{"formula": "rhenium", "sg": "P6_3/mmc, no. 194", "case": "(0001) I1 intrinsic stacking fault, 2% biaxial tensile strain in the plane", "xc": "DFT-r2SCAN", "remark": "not checked against measurements", "planar fault energy [mJ/m²]": 35.1}
{"formula": "AlN", "sg": "P63mc", "case": "I2 stacking fault on (0001), under 2% tensile biaxial strain in the plane", "xc": "PBEsol on r2SCAN geometries", "remark": "not checked against measurements", "planar fault energy [mJ/m²]": 265}
{"formula": "SiC", "sg": "F-43m", "case": "antiphase boundary on (110), after sliding sideways from the ideal structure, under 3% tensile strain along the plane's normal, counting the work against that constant stress", "xc": "PBEsol on r2SCAN geometries", "remark": "not checked against measurements", "planar fault energy [mJ/m²]": 1878}
{"formula": "GaAs", "sg": "F-43m", "case": "intrinsic stacking fault on (111), with 10×10²⁰ free electrons per cm³", "xc": "HSE06 on r2SCAN geometries", "remark": "not checked against measurements", "planar fault energy [mJ/m²]": 38.0}
{"formula": "InP", "sg": "F-43m", "case": "twin lamella three spacings thick on (111), both faces together", "xc": "HSE06 on r2SCAN geometries", "remark": "not checked against measurements", "planar fault energy [mJ/m²]": 16.1}
{"formula": "palladium", "sg": "Fm-3m, no. 225", "case": "coherent (111) twin boundary, compressed by 3% perpendicular to the plane, with the work term for that constant stress included", "xc": "LDA on r2SCAN geometries", "remark": "not checked against measurements", "planar fault energy [mJ/m²]": 106}
{"formula": "AlSb", "sg": "F-43m", "case": "antiphase boundary on (110), with 10×10²⁰ free holes per cm³", "xc": "PBEsol on r2SCAN geometries", "remark": "not checked against measurements", "planar fault energy [mJ/m²]": 336}